Formula & Space group & System & Functional & Remark & Result \\
\hline
monoclinic Sr$_9$In$_2$As$_6$Te$_3$ & No. 12 & neutral vacant Te site (VTe), in the tellurium-rich limit & r2SCAN+rVV10 & - & defect formation energy 4.3 eV \\
triclinic Ti$_7$C$_6$ & No. 2 & ($\bar{1}$25)-oriented surface & r2SCAN meta-GGA & - & specific surface energy 2.0 J m⁻² \\
orthorhombic Mg$_3$Ag$_5$ & No. 65 & - & DFT-LDA & - & incompressibility 96 GPa \\
PbTi2O5 & Pmmn & - & r2SCANh & - & calculated band gap E$_g$ 3.6 eV \\
monoclinic NiIrGe$_2$ & No. 11 & (011)-oriented surface & PET-MAD, on structures that it relaxed and DFT didn't & on (011), next to Ge, Ir and Ni & co-adsorption energy of neighbouring H$_2$ fragments from a machine-learning interatomic potential at its own optimised geometries -0.04 eV \\
trigonal MgWMoN$_4$H$_2$ & No. 156 & (0001)-oriented surface & r2SCAN+rVV10 & - & depth of the valence band maximum below the vacuum level in semilocal DFT 1.89 eV; semilocal EA 0.88 eV \\
trigonal Pt$_4$Ag$_3$Au$_5$ & No. 164 & - & r2SCAN meta-GGA & - & formation energy 0.0 eV/atom \\
rhombohedral Sc$_5$N$_4$ & No. 166 & - & r2SCAN+rVV10 & - & mass density 4.04 g/cc; energy above the convex hull of competing phases 16 meV per atom; cohesion energy 6.48 eV/atom; electronic DOS g(E$_F$) 0.29 per eV per atom \\
Ba2YCu2Si2 & R-3m & (0001) surface & r2SCAN+rVV10 & - & work function Φ 3.0 eV \\
KSc24Te27 & P-62m & - & r2SCAN+rVV10 & - & mass density 5.26 g/cc; energy above the convex hull of competing phases 24 meV per atom; cohesion energy 4.65 eV/atom; electronic DOS g(E$_F$) 0.54 per eV per atom \\
triclinic Al$_3$VO$_6$ & No. 2 & - & r2SCAN+U & - & max. atomic moment 1.48 μB; saturation magnetisation μ_0M_s 0.00 T; FM stabilisation energy against the most favourable competing order -19 meV per magnetic atom \\
monoclinic Ag$_2$HgSiSe$_2$S$_2$ & No. 5 & - & r2SCAN meta-GGA & - & lowest E$_f$ (antisite pair) 0.15 eV \\
trigonal NaLiHfZr$_3$N$_6$ & No. 151 & (2$\bar{1}$$\bar{1}$4)-oriented surface & GGA-PBEsol & - & specific surface energy 1.1 J m⁻² \\
cubic Sn(TeO$_3$)$_2$ & No. 205 & - & r2SCAN meta-GGA & - & incompressibility 32 GPa \\
InGaTe2 & Pbca & - & r2SCAN+rVV10 & - & incompressibility 24 GPa \\
triclinic Ba$_{16}$TiOsW$_6$O$_{40}$ & No. 1 & - & r2SCAN meta-GGA & - & incompressibility 77 GPa \\
Sc2MgC & P4/nmm & dilute O solute & r2SCAN meta-GGA & - & ΔH$_{sol}$(O on C site) -7.14 eV; solution energy of O on the C site at saturation -0.29 eV; misfit volume of substitutional oxygen on the carbon sublattice -3.3 Å³ \\
Ni6InTe & P-6m2 & - & r2SCAN+rVV10 & the magnetic order is undecided & net magnetization 0.0 μ_B/atom \\
tetragonal Ti$_3$Si$_2$ & No. 127 & - & r2SCAN meta-GGA & - & average energy of a set of vacancies 2.65 eV \\
tetragonal KTaSi$_2$O$_7$ & No. 127 & - & r2SCAN meta-GGA & - & incompressibility 148 GPa \\
tetragonal CdAl$_2$P$_4$H$_4$ & No. 82 & - & a search for surface states (r2SCAN) & - & calculated part of the energy gap E$_g$ taken up by surface states 0.38 eV; calculated extension of filled surface states into the gap from the valence band edge 0.38 eV; calculated energy depth to which empty surface states extend into the bandgap 0.00 eV \\
AcSnGe & Cmmm & (041) surface & r2SCAN meta-GGA & - & specific surface energy 0.7 J m⁻² \\
orthorhombic ZnMnO$_2$ & No. 33 & - & r2SCAN meta-GGA & - & shear modulus G 30 GPa; Young's modulus E 84 GPa \\
triclinic Ag$_7$NiAl$_8$Te$_{15}$I & No. 1 & (001)-oriented surface, spin-unpolarized & r2SCAN meta-GGA & - & specific surface energy 0.2 J m⁻² \\
monoclinic Mg$_3$HgO$_2$F$_4$ & No. 12 & - & HSE06 hybrid DFT & - & ν of the strongest IR band at the HSE06 level 682 cm-1; band strength A of the most intense infrared absorption with the HSE06 hybrid functional 767 km/mol per formula unit; volume-normalized sum of all IR mode intensities calculated with HSE06 21.97 km/mol per Å³; HSE06 intensity of the strongest IR band as a share of the total IR intensity 24 %; highest Γ-point phonon frequency without LO–TO splitting (HSE06) 709 cm-1 \\
monoclinic CdGa$_4$O$_7$ & No. 15 & - & r2SCAN meta-GGA & - & net magnetization 0.0 μ_B/atom \\
tetragonal Cu$_4$SiP$_8$ & No. 88 & - & HSE06 hybrid DFT & - & average volume per atom 16 Å³ per atom \\
triclinic KNiH$_9$C$_2$O$_{10}$ & No. 2 & - & r2SCAN+U & - & formation energy -1.3 eV/atom \\
tetragonal Fe$_6$Au$_2$Si & No. 139 & - & r2SCAN meta-GGA & - & max. atomic moment 3.14 μB; saturation magnetisation μ_0M_s 0.00 T; unsigned degree of spin polarisation at E$_F$ 0.00 %; FM stabilisation energy against the most favourable competing order -8 meV per magnetic atom \\
ZnBr2 & R-3m & - & r2SCAN+rVV10 & - & calculated band gap E$_g$ 3.6 eV \\
orthorhombic AgCr$_2$F$_7$ & No. 62 & - & HSE06 hybrid DFT & - & calculated smallest direct gap 4.23 eV \\
monoclinic HfSnO$_4$ & No. 14 & - & r2SCAN meta-GGA & - & net magnetization 0.0 μ_B/atom \\